| Crystal | Space group | System | Theory | Magnetic moment [μB/atom] |
|---|---|---|---|---|
| orthorhombic RhCo$_5$ | Pmm2 | constrained to the Ru$_5$Rh lattice | optB88-vdW | 1.58 |